DFT results

Task: estimate the HSE06 hybrid DFT result for LuH2Se2Cl in P21/m.
Answer: lowest optical phonon at the zone centre (negative if imaginary) 51.89 cm⁻¹